A Hf atom (in C7H12HfNO; bonded to N, O and 5 C, and to 2 O of the surface) of the adsorbed product of the step O-Hf(C5H5)(NMe2)2* + H2O → O-Hf(C5H5)(NMe2)(OH)* + HNMe2 (earlier: HfCp(NMe2)3 binds at O-H and loses NMe2 as HNMe2) on amorphous HfO2 with 6.7 OH per nm² (coverage 0.84 per nm²) was studied in PBEsol ΔSCF on r²SCAN+rVV10 geometries (remark: not checked against measurements; one small patch, and a learned potential made the glass; the product may have lower forms; less sure for a transition metal in a compound), where its Hf 4f7/2 CLS (reference: Hf coordinated to 3 N and 5 C in a free CpHf(NMe2)3 molecule) equals -0.09 eV.